DFT results

At the HSE12 level, orthorhombic SrHN(010) surface [Pnma, no. 62] (9.7 Å film) shows an ionization energy of 3.4 eV.